F-terminated α-Al2O3(0001) (15.3 F/nm²), ligand transfer F* + TiCl4 → Cl* + TiFCl3, which hands Cl to a top Al atom (originally bonded to 3 O and 3 F), 1.37 nm² slab cell by HSE06-D3(BJ)//r2SCAN+rVV10 (remark: not checked against measurements; a surface atom is also pulled from its site) → energy change from the separated reactants to the products as adsorbed, desorption not included 1.36 eV
amorphous SiO_x (x = 1.75) in a supercell of composition Si40O70, reaction Si-O + H2O → Si-OH + H-O of one molecule with one Si-O bond, scission of a representative 1.62 Å bond, with 4 O around the attacked silicon and 2 Si subtending 127° at the leaving oxygen by PBE0-D3(BJ) on r2SCAN+rVV10 geometries (remark: the same calculation in r2SCAN+rVV10 missed its lab check on reaction energies; the glass is a bond-switching model) → E(product) − E(empty glass) − E(free molecule) 0.66 eV
bare (001) face of TiSi2 in the C54 structure (Strukturbericht notation), reaction HfCl4 → HfCl3* + Cl* at a full inhibitor layer of acetic acid (bound by AcOH → C2H3O2* + H*; 3.2 per nm²), in-plane cell area 1.57 nm² by optB88-vdW//r2SCAN+rVV10 (remark: not checked against measurements; the slab has a lower form) → energy of the adsorbed products relative to the separated reactants -1.49 eV
the reaction Ru(dmbd)(CO)3* → Ru(dmbd)(CO)2* + CO* on Ru(0001), dmbd: 2,3-dimethylbutadiene by optB88-vdW//rev-vdW-DF2 (remark: this method puts whole depositions too far uphill; a ligand is bound by another atom than usual) → ΔE of reaction with adsorbates at infinite separation -0.41 eV
reaction Ni(iPr-dad)* → Ni(CH3CH(CH3)NCHCHNC(CH3)CH3)* + H* on Al/Ni-terminated NiAl(110), iPr-dad: 1,4-diisopropyl-1,4-diazabutadiene by rev-vdW-DF2 (remark: this method puts whole depositions too far uphill) → ΔE of reaction with adsorbates at infinite separation 0.14 eV
HfNBr2* dissociation to HfNBr* + Br* on the HfN(100) surface exposing both Hf and N by r2SCAN+rVV10//rev-vdW-DF2 (remark: this method puts whole depositions too far uphill; the program warned about an electronic state) → ΔE of reaction with adsorbates at infinite separation 0.28 eV
the reaction Ru(CO)3* → Ru(CO)2* + CO* on Al-terminated RuAl(100) by RPBE//rev-vdW-DF2 (remark: this method puts whole depositions too far uphill) → ΔE of reaction with adsorbates at infinite separation 0.83 eV
surface step Si3H8* + Cl* → SiH3SiH2SiH2* + HCl* on the Ni/Si-terminated (111) face of NiSi by r2SCAN+rVV10//rev-vdW-DF2 (remark: not checked against measurements) → ΔE of reaction with adsorbates at infinite separation 0.69 eV
amorphous HfO2 with 6.7 OH/nm², reaction O-H* + TiCl4 → O-TiCl3* + HCl, in-plane cell area 1.19 nm² by rev-vdW-DF2//r2SCAN+rVV10 (remark: not checked against measurements; one patch of a glass that a learned potential made) → energy of the adsorbed products relative to the separated reactants -1.36 eV, energy of the separated products relative to the separated reactants -1.13 eV, reaction energy for desorption of the gaseous product 0.24 eV
the reaction Ti(CH3)2Cp2* → Ti(cyclo[CCHCHCHCH])(CH3)2(Cp)* + H* on Al-terminated Al3Ti(110) by rev-vdW-DF2 (remark: this method puts whole depositions too far uphill) → ΔE of reaction with adsorbates at infinite separation 0.04 eV
amorphous SiO2 with 4.1 OH/nm², reaction O-H* + O-SiH2I* → (O)2SiH2* + HI (later ligand exchange; following O-H* + SiH2I2 → O-SiH2I* + HI; the grafted Si is bonded to one O of the surface), in-plane supercell area 1.45 nm² by rev-vdW-DF2//r2SCAN+rVV10 (remark: not checked against measurements; one patch of a glass that a learned potential made) → overall reaction energy, products separated 0.16 eV, ΔEr to the adsorbed product state, prior to desorption -0.11 eV, energy cost of desorbing the gaseous product from the surface 0.27 eV
*SiH3SiH2SiH2 → *SiH2SiH2 + *SiH3 on the Si-terminated (10-12) facet of TaSi2 by RPBE//rev-vdW-DF2 (remark: not checked against measurements; an adsorbate has partly split) → ΔE of reaction with adsorbates at infinite separation -0.74 eV